First-principles data

TiGeO4 in I-4m2, No. 119 ((001) plane strained biaxially by -1.2%) was studied in rev-vdW-DF2, where its energy relative to the unstrained cell equals 2.689 meV/atom and its mean in-plane stress, positive in tension equals -3.220 GPa.